When the 197Au Mössbauer spectrum of Ca2Au2In (space group P4/mbm, no. 127) is calculated with r²SCAN, the Mössbauer quadrupole splitting of gold is 2.67 mm/s, the V_zz(Au) is 24.8 ×10²¹ V/m² and the (V_xx − V_yy)/V_zz at the Au site is 0.30.

When the 193Ir Mössbauer spectrum of HfZr2IrCu2Al3 (space group Amm2, no. 38) is calculated with r²SCAN, the Mössbauer quadrupole splitting of iridium is -2.11 mm/s, the V_zz(Ir) is -13.7 ×10²¹ V/m² and the (V_xx − V_yy)/V_zz at the Ir site is 0.07.

We ran r2SCAN+rVV10 on the 197Au Mössbauer spectrum of AgAuTe (space group C2/m, no. 12) and found that its Mössbauer quadrupole splitting of gold is -3.48 mm/s, its V_zz(Au) is -32.3 ×10²¹ V/m² and its (V_xx − V_yy)/V_zz at the Au site is 0.30.

When the 193Ir Mössbauer spectrum of Ni2IrPt3 (space group Cmmm, no. 65) is calculated with r²SCAN, the Mössbauer quadrupole splitting of iridium is 0.34 mm/s, the V_zz(Ir) is 2.11 ×10²¹ V/m² and the (V_xx − V_yy)/V_zz at the Ir site is 0.55.